AlEt3 adsorbed on bare Cu2O(111), coverage 0.81 per nm², reacted: split into AlC4H10 (on Cu and O) and C2H5O (with O from the surface, unbound), 1 Al-C bond opened by HSE06-D3//r2SCAN+rVV10 (remark: not checked against measurements; counts from the monomer, though the vapour can be largely dimers; the surface is metastable, as it has a lower form; other products may be lower) => reactive adsorption energy E_ads vs. gas-phase adsorbate (more negative = stronger binding) -4.71 eV
elementary step Al(Me-amd)I2* → AlI2* + Me-amd* on the Al/Co-terminated CoAl (110) facet, Me-amd: N,N'-dimethylacetamidinate by harmonic transition-state theory on optB88-vdW//rev-vdW-DF2 (remark: the same calculation in rev-vdW-DF2 missed its lab check on barriers; an adsorbate has partly split; close to its periodic image, so may depend on the cell's size; only an estimate, as no saddle converged; further bonds break past the saddle) => log10(k1/s⁻¹), forward step, T = 200 °C -17.1, log10(k1/s⁻¹), forward step, T = 300 °C -12.2, log10(k1/s⁻¹), forward step, T = 400 °C -8.8
Re (space group P63/mmc, No. 194), P substituting for Re at the I2 intrinsic stacking fault on (0001) by PBEsol on r2SCAN geometries (remark: not checked against measurements; the reference site may not be converged) => segregation energy at the site closest to the fault plane (negative = bound) 0.395 eV, segregation energy at the lowest-energy site near the fault (negative = bound) 0.021 eV
gas-phase dissociative ionization e⁻ + BCl(OMe) → BCl + OCH3⁺ (rearranged) + 2 e⁻ by B2GP-PLYP-D3(BJ)//ωB97X-D3(BJ) (remark: not checked against measurements) => Eth (thermochemical, 0 K) 11.42 eV
LaF3(0001), ligand transfer F* + SiHCl(CH3)2 → Cl* + SiHF(CH3)2, which hands Cl to a top La atom (originally bonded to 9 F), 1.33 nm^2 surface supercell by RPBE//r2SCAN+rVV10 (remark: r2SCAN+rVV10 missed its lab check on barriers) => activation energy from the adsorbed state 0.80 eV, transition-state energy vs. reactants at infinite separation 1.16 eV, transition-state energy relative to the adsorbed products 0.28 eV
ferroelectric o-phase (Pca21) Hf0.5Zr0.5O2 (001) layer between two grounded Mo (110) contacts, 8 cation planes thick, ordered alloy, bcc Mo strained to fit the film, abrupt single-domain model, polarization counted from cubic fluorite, with W in place of all the outermost cations and 1 O added for each outermost cation at its top interface by TASK on r2SCAN+rVV10 geometries (remark: not checked against measurements; such voltages were far off in lab checks, mostly with the wrong sign) => built-in bias Vbi (TE minus BE electron barrier, D = 0) 0.43 V
a free-standing (110) film of 6 cation layers cut from tetragonal (P42/nmc) Hf0.5Zr0.5O2, indexed on a 3.6 × 3.6 × 5.2 Å cell, Hf and Zr in alternate planes, at -3% biaxial strain, bare by r2SCAN+rVV10 (remark: not checked against measurements; it may have no barrier to the lower form; only metastable) => ECoN in cation layer 1 from the surface (mean of both sides) 4.9, ECoN in cation layer 2 from the surface (mean of both sides) 6.65, ECoN in cation layer 3 from the surface (mean of both sides) 7.1
vinyltrimethylsilane adsorbed on bare Cu(111), intact molecule, surface coverage 1.14 nm^-2 by r2SCAN+rVV10 => shortest C(adsorbate)-Cu(surface) bond length 2.12 angstrom, largest-magnitude change in C-C bond length on adsorption (signed) 0.069 angstrom, largest Si-C bond length change upon adsorption 0.014 angstrom, largest C-H bond length change upon adsorption 0.013 angstrom
TaReSi (space group P-62m), r2SCAN structure by r2SCAN+SOC => ρ₀λ product along a (constant mean free path approximation) 22.5 ×10⁻¹⁶ Ω m², resistivity–mean free path product for transport along c, constant-λ approximation 13.0 ×10⁻¹⁶ Ω m², ρ×λ figure of merit (constant mean free path, from the isotropic average of the conductivity tensor) 18.1 ×10⁻¹⁶ Ω m²
AlN(10-10) fully covered with Al–NH2 and N–H groups (one adsorbate per top-layer Al or N), band of the antisymmetric N-H stretch of weakly hydrogen-bonded NH2 bonded to Al (4 modes per cell) at the reacting site after the step N-H* + MoO2Cl2 → N-MoO2Cl* + HCl, supercell cross-section 0.9 nm² by r2SCAN+rVV10 (remark: the product may have lower forms) => position of the band's lowest-lying mode in the harmonic approximation 3517 cm⁻¹, harmonic wavenumber of the highest mode in the band 3559 cm⁻¹, harmonic IR band position for out-of-plane polarization 3523 cm⁻¹, band position (harmonic, electric vector parallel to the surface) 3530 cm⁻¹
clean Si(111)-2×2 with adatoms, neutral As atom on Si's site, 1.54 nm² cell by rev-vdW-DF2//r2SCAN+rVV10 (remark: r2SCAN+rVV10 missed its lab check) => segregation energy from the sixth atomic layer to an adatom's place (negative if favourable) -0.80 eV, segregation energy from the sixth atomic layer to the top atomic layer (a site that bears an adatom) (negative if favourable) -0.63 eV, segregation energy from the sixth atomic layer to the top atomic layer (a threefold site) (negative if favourable) -1.34 eV, ΔE_seg from layer 6 to layer 2, negative when the atom prefers layer 2 -0.30 eV, E_seg (layer 6 → layer 3), negative if favorable -0.20 eV
amorphous 1:3:2 indium-gallium-zinc oxide, 12 In atoms, defect-free, melt-quenched sample 4 by LAK on r2SCAN geometries (remark: such values missed their lab check, which had only other elements; a learned potential made the glass) => mean absolute ¹¹⁵In quadrupolar coupling constant C_Q over all sites 199 MHz, ¹¹⁵In QCC C_Q (mean magnitude over the 7 atoms with an oxygen coordination number of 5) 197 MHz, ¹¹⁵In QCC C_Q (mean magnitude over the 5 atoms with an oxygen coordination number of 6) 201 MHz
gaseous AlF2(NH2)⁺, doublet, cation of: amidodifluoroaluminium by ωB97X-D3(BJ) => q_Hirshfeld(Al) 1.00 e, Hirshfeld atomic charge of each F -0.24 e, sum of Hirshfeld atomic charges in the amido ligand 0.48 e, Hirshfeld spin on Al 0.06, Hirshfeld spin density on each fluorine atom 0.00, Hirshfeld Nα − Nβ for the amido ligand 0.94
the reaction Mo(NH)F4* → MoNF4* + H* on Mo/N-terminated β-Mo2N(001) by optB88-vdW//rev-vdW-DF2 (remark: the same calculation in rev-vdW-DF2 missed its lab check) => activation energy from the adsorbed reactant 1.38 eV
second activated complex formed as water breaks the Si–N bond of Si(CH3)(OH)2-NHSiH3 (a cluster mimicking SiCN) in an aqueous medium, 3 further explicit waters, in pure water, associative path; at this point: Si-N breaks and 2 H transfers by ωB97M-V/SMD//B3LYP-D4 => Wiberg bond order (WBO) of the silicon–nitrogen bond to the leaving group 0.40, intrinsic atomic orbital (IAO) charge on the Si center 1.75 e, net atomic charge of the leaving N from IAO population analysis -0.94 e
Ir(EtCp)(cod) adsorbed on Ir(111), cod: 1,5-cyclooctadiene by optB88-vdW//rev-vdW-DF2 (remark: the same calculation in rev-vdW-DF2 missed its lab check on binding energies) => free energy of adsorption with harmonic vibrational contributions at 200 °C and 10 Pa -0.04 eV, free energy of adsorption with harmonic vibrational contributions at 300 °C and 10 Pa 0.25 eV, free energy of adsorption with harmonic vibrational contributions at 400 °C and 10 Pa 0.53 eV